Computed values

## Sr2InMoO6 (P21/c)
r²SCAN+U results
average atomic basin volume of strontium from Bader analysis: 16.1 Å^3
average atomic basin volume of indium from Bader analysis: 11.2 Å^3
average atomic basin volume of molybdenum from Bader analysis: 9.2 Å^3
average atomic basin volume of oxygen from Bader analysis: 13.4 Å^3

## Sr2Pd2Bi3 (Cmcm)
r²SCAN+rVV10 results
zz component of the Pd electric-field-gradient tensor in its principal axis system: -1.72 ×10²¹ V/m²
asymmetry parameter of the electric field gradient at Pd: 0.40
unsigned quadrupole coupling constant (QCC) of Pd: 27.5 MHz
Pd NQR frequency ν_NQR (highest line): 8.00 MHz

## Tl2InUS4 (P2/m)
r²SCAN+rVV10 results
zz component of the In electric-field-gradient tensor in its principal axis system: 5.27 ×10²¹ V/m²
asymmetry parameter of the electric field gradient at In: 0.53
unsigned quadrupole coupling constant (QCC) of In: 98.3 MHz
In NQR frequency ν_NQR (highest line): 16.0 MHz

## Rb2Cr2TiSe6 (C2/m)
r²SCAN+rVV10 results
asymptotic Curie temperature: 116 K

## K3OCl (Pnma)
r²SCAN+rVV10 results
formation energy relative to the convex hull: 23 meV per atom
cohesive energy: 3.01 eV/atom
D_calc: 2.14 g cm⁻³

## GdIn (P4/mmm)
DFT-r2SCAN results
NN Gd–In separation: 3.33 angstrom

## La3Zn9Al2 (Immm)
DFT-r2SCAN results
unscreened plasma energy of the conduction electrons: 3.31 eV
smallest principal Drude plasma energy ħω_p: 2.48 eV
position of the lowest plasmon resonance: 12.81 eV
plasmonic quality factor −ε_1/ε_2 at 633 nm: 0.11
α_s (opaque sample): 36 %
VLT (10 nm film): 16 %

## CrH2C4PO4 (Cmce)
r²SCAN+rVV10 results
n(Cr 3d) per atom summed over filled states: 5.5
centre of gravity of the occupied Cr 3d states with respect to the top of the valence band: -2.00 eV
n(H 1s) per atom summed over filled states: 1.0
centre of gravity of the occupied H 1s states with respect to the top of the valence band: -6.24 eV
n(C 2p) per atom summed over filled states: 2.1
centre of gravity of the occupied C 2p states with respect to the top of the valence band: -6.02 eV